{"formula": "Mo₄S₅Te₂Se", "sg": "Pm", "xc": "PBE", "remark": "doubtful: it includes the strain energy of another functional's geometry", "ΔH_mix relative to Mo₄S₅Se₃ (Pm) and Mo₄S₅Te₃ (Pm) [meV per atom]": -6.787}